DFT results

PtLa4SeS2 [Imma] | r²SCAN | cell length a 8.359 Å | b 12.18 Å | unit cell dimension c 8.530 Å | D_calc 6.839 g/cc | average nearest-neighbour interatomic distance 2.964 Å | mean S–neighbor distance (6 nearest neighbors) 3.012 Å
Sc4AlN3 [P63/mmc] | r²SCAN | cell length a 3.194 Å | unit cell dimension c 24.89 Å